First-principles data

At the MACE-MPA-0+D3(BJ) (machine-learned potential) level, B₃N₂P (Cm) (ε_[010] = -2.4%, uniaxial) (remark: doubtful: it relaxed to a cell whose proportions differ from the given one's by over 8%) shows an energy relative to the unstrained cell of 4.054 meV/atom and a uniaxial stress, positive in tension of -7.273 GPa.

At the GGA-PBE level, Al4HfZrC5 (R3m) (-2% biaxial strain in the (11-20) plane) shows a volume of 11.7 Å³ per atom.

At the r²SCAN level, ordered Sn₀.₅Si₀.₅O₂ (P2) (ε_[100] = -1.5%, uniaxial) shows a hole mass (harmonic mean over directions) of 5.536 m_e.

According to rSCAN, Pt2Co21B6 (Fm-3m) (remark: doubtful) has a volume of 9.9 Å³ per atom.